Simulation summary

lone Zr ad-atom on Al(100) by r2SCAN+rVV10 => minimum adatom–Al distance at the TS of the lowest-barrier hop 2.55 Å, h_TS of the easiest hop (zero at the clean surface's outermost atom) 1.42 Å, adatom local spin magnetic moment, magnitude, by Hirshfeld analysis at the saddle of the minimum-barrier hop 0.00 μB